First-principles data

With DFT-r2SCAN, we obtain for BaSrZrSnO₆ (space group F4̄3m) (remark: doubtful: the cell and its end members may not have kept one structure) an E_mix (ref. Ba₂ZrSnO₆ and Sr₂ZrSnO₆, both Fm3̄m) of 3.778 meV atom⁻¹.
With DFT (LDA), we obtain for 1T-PtSSe a mean atomic volume of 18 A^3/atom.